First-principles data

monoclinic iron(III) niobate (P2/c) by r2SCAN+U -> net magnetic moment μ 0.00 μB per atom